amorphous phase of InGaZnO4 (270 K/ps quench), O atom (bonded to 3 In and 1 Zn; 3.01 Å from the defect) at an O vacancy holding two H (charge +2; as one H on metal and a hydroxyl; the missing O was bonded to 2 In, 1 Ga and 1 Zn; nearest metals Ga at 1.7 Å, Zn at 2.2 Å, In at 2.3 Å, In at 2.3 Å and In at 3.7 Å) by LAK on r2SCAN geometries (remark: such values missed their lab check; a learned potential made the glass) => nuclear quadrupole coupling constant C_Q of ¹⁷O 3.39 MHz